Formula & Symmetry & Theory & Formation energy from the elements [eV/atom] \\
\hline
MnNb & Cmmm, #65 & GGA-PBEsol & 0.1 \\